{"compound": "Si-centred dangling bond with O₂Si back-bonds near the interface of SiO2 grown on Si(110)", "system": "1.4 Å into the amorphous SiO2 from interface 1, total charge 0, reaction: Si-Cl + H2O → Si-OH + HCl", "method": "r2SCAN + harmonic transition-state theory", "remark": "one path at one site in one model; a higher saddle may be missing; only H's modes are counted, with one too many at the saddle; no tunnelling; not checked against measurements", "kinetic isotope effect on the forward rate, hydrogen over deuterium (at 125 °C)": 1.0, "kinetic isotope effect on the forward rate, hydrogen over deuterium (at 400 °C)": 1.0, "kinetic isotope effect on the reverse rate, hydrogen over deuterium (at 125 °C)": 0.5, "kinetic isotope effect on the reverse rate, hydrogen over deuterium (at 400 °C)": 0.7}